Computed values

At the DD-PBE0 on HSE06 geometries level, C(O)-W(Hf) in HZO in Pc (polar orthorhombic phase, Hf and Zr in alternate (001) planes, charge +1, spin 1/2, on the O site with 2 Hf and 1 Zr at a mean 2.11 Å, about C1 symmetry, nucleus: Hf with 6 O at 2.03 to 2.23 Å and 1 C at 2.36 Å, 2.36 Å from the atom with the most spin) (remark: hardly checked against measurements for such a metal; this charge is never the stable one; the isotropic part lacks core polarization) shows an isotropic component of the ¹⁷⁷Hf hyperfine tensor of -10.1 MHz and a dipolar ¹⁷⁷Hf hyperfine coupling constant T (A∥ = a_iso + 2T) of -0.46 MHz. At the PBEsol on HSE06 geometries level, Te on O's site in monoclinic HfO2 in P21/c (charge +1, spin 1/2, on the O site with 3 Hf at a mean 2.08 Å, about C1 symmetry, nucleus: Hf with 6 O at 2.02 to 2.29 Å and 1 Te at 2.68 Å, 2.68 Å from the atom with the most spin) (remark: this charge is never the stable one; the isotropic part lacks core polarization) shows an isotropic component of the ¹⁷⁷Hf hyperfine tensor of 85.0 MHz and a dipolar ¹⁷⁷Hf hyperfine coupling constant T (A∥ = a_iso + 2T) of 11.4 MHz. At the DD-PBE0 on HSE06 geometries level, Al(Si)-P(Si) in zircon-type hafnium orthosilicate (charge -1, spin 1/2, about C1 symmetry, nucleus: Hf with 8 O at 2.10 to 2.27 Å, 3.49 Å from the atom with the most spin) (remark: this charge is never the stable one; the isotropic part lacks core polarization) shows an isotropic component of the ¹⁷⁷Hf hyperfine tensor of -6.76 MHz and a dipolar ¹⁷⁷Hf hyperfine coupling constant T (A∥ = a_iso + 2T) of 0.33 MHz.